crystal  method  remark  result
glassy Ta2O5-TeO2 (molar ratio 58.7:41.3)  r2SCAN+rVV10  a learned potential made the glass  density ρ 6.925 g cm⁻³; E-modulus 72.8 GPa; mean cationic coordination number ⟨CN⟩ 5.21; average bond length 1.952 Å; ΔEf -2.57 eV/atom
glassy HfO2-ZrO2-TiO2 (molar ratio 63:30:7)  r2SCAN  a learned potential made the glass  static dielectric constant ε0 19.9
glassy S51Ge23As20In6  r2SCAN+rVV10  a learned potential made the glass  density ρ 3.584 g cm⁻³; E-modulus 24.9 GPa; average coordination number 2.83; average bond length 2.354 Å; ΔEf -0.210 eV/atom
glassy SiO2-Al2O3-CaO (molar ratio 75:8.7:16.3)  r2SCAN with HSE06's shift  a learned potential made the glass  theoretical Eg (Tauc) 6.86 eV; refractive index n at λ = 633 nm 1.525
amorphous Si85La15 oxide  r2SCAN  a learned potential made the glass  static dielectric constant ε0 6.25
glassy Si0.66Al0.22Y0.12O0.66N0.78  r2SCAN with HSE06's shift  a learned potential made the glass  theoretical Eg (Tauc) 4.66 eV; refractive index n at λ = 633 nm 1.897
glassy Al2O3-MgO-Y2O3 (molar ratio 59.2:33.3:7.5)  r2SCAN  a learned potential made the glass  static dielectric constant ε0 9.14
glassy ZnO-In2O3-SnO2 (14.9 mol% In2O3 and 12.6 mol% SnO2, balance ZnO)  r2SCAN  a learned potential made the glass  static dielectric constant ε0 14.9
glassy Se57S20Ge17Te6  r2SCAN with HSE06's shift  a learned potential made the glass  refractive index n at λ = 1550 nm 2.448
glassy ZrO2-Y2O3 (molar ratio 78:22)  r2SCAN with HSE06's shift  a learned potential made the glass  theoretical Eg (Tauc) 5.15 eV; refractive index n at λ = 633 nm 2.146
glassy Al2O3-ZrO2-SiO2 (molar ratio 39.9:30.8:29.4)  r2SCAN with HSE06's shift  a learned potential made the glass  theoretical Eg (Tauc) 5.62 eV; refractive index n at λ = 633 nm 1.775
glassy ZrO2-SiO2-SrO (molar ratio 76:15:9)  r2SCAN  a learned potential made the glass  static dielectric constant ε0 20.5
glassy SiO2-B2O3-SrO (molar ratio 85.7:5.8:8.5)  r2SCAN+rVV10  a learned potential made the glass  density ρ 2.392 g cm⁻³; E-modulus 57.2 GPa; mean cationic coordination number ⟨CN⟩ 4.12; average bond length 1.733 Å; ΔEf -2.94 eV/atom
glassy Ta2O5-Al2O3-BaO (molar ratio 42.7:28.2:29.1)  r2SCAN with HSE06's shift  a learned potential made the glass  theoretical Eg (Tauc) 5.01 eV; refractive index n at λ = 633 nm 1.899
glassy Bi2O3-BaO (molar ratio 37.9:62.1)  r2SCAN+rVV10  a learned potential made the glass  density ρ 6.907 g cm⁻³; E-modulus 34.0 GPa; mean cationic coordination number ⟨CN⟩ 5.05; average bond length 2.489 Å; ΔEf -1.96 eV/atom
glassy Si0.93Zr0.07O0.53N0.98  r2SCAN with HSE06's shift  a learned potential made the glass  theoretical Eg (Tauc) 3.83 eV; refractive index n at λ = 633 nm 1.920